{"compound": "Tl3GeTe3", "space_group": "P-1", "method": "r2SCAN+rVV10", "formation energy [eV/atom]": -0.28}
{"compound": "Ba2HgO2I2", "space_group": "C2/m", "method": "HSEsol", "formation energy [eV/atom]": -1.96}